amorphous boron-carbon-hydrogen (79 at.% B, 7 at.% C and 14 at.% H, mass density 1.928 g cm⁻³)
functional: r²SCAN+rVV10
remark: a learned potential made the glass
Young's modulus: 222.138 GPa
mean coordination: 5.711
mean bond length: 1.771 Å
formation energy: 0.185 eV/atom
pressure: -2.356 GPa

amorphous CH (mass density 1.337 g cm⁻³)
functional: r²SCAN+rVV10
remark: a learned potential made the glass
Young's modulus: 35.268 GPa
mean coordination: 3.342
mean bond length: 1.462 Å
formation energy: 0.039 eV/atom
pressure: 1.359 GPa

amorphous silicon-carbon-hydrogen (36 at.% Si, 43 at.% C and 21 at.% H, mass density 2.476 g cm⁻³)
functional: r²SCAN+rVV10
remark: a learned potential made the glass
Young's modulus: 221.508 GPa
mean bond length: 1.890 Å
formation energy: 0.088 eV/atom
pressure: -3.871 GPa

amorphous silicon-carbon-hydrogen (60 at.% Si, 9 at.% C and 31 at.% H, mass density 2.313 g cm⁻³)
functional: r²SCAN+rVV10
remark: a learned potential made the glass
Young's modulus: 100.790 GPa
mean coordination: 4.047
mean bond length: 2.268 Å
formation energy: 0.188 eV/atom
pressure: 6.616 GPa

amorphous B43N29C28 at 3.231 g/cm³
functional: r²SCAN+rVV10
remark: a learned potential made the glass
Young's modulus: 645.296 GPa
mean coordination: 3.968
mean bond length: 1.564 Å
formation energy: -0.229 eV/atom
pressure: 21.042 GPa

amorphous Si60H21N19 at 2.312 g/cm³
functional: r²SCAN+rVV10
remark: a learned potential made the glass
Young's modulus: 109.597 GPa
mean coordination: 3.743
mean bond length: 2.101 Å
formation energy: -0.188 eV/atom
pressure: 1.602 GPa

amorphous silicon-carbon-hydrogen (32 at.% Si, 57 at.% C and 11 at.% H, mass density 2.362 g cm⁻³)
functional: r²SCAN+rVV10
remark: a learned potential made the glass
Young's modulus: 189.760 GPa
mean bond length: 1.809 Å
formation energy: 0.337 eV/atom
pressure: -1.926 GPa

amorphous B-C-Si-N (28 at.% C, 14 at.% Si and 13 at.% N, balance B, mass density 1.925 g cm⁻³)
functional: r²SCAN+rVV10
remark: a learned potential made the glass
Young's modulus: 165.127 GPa
mean bond length: 1.682 Å
formation energy: -0.027 eV/atom
pressure: -4.178 GPa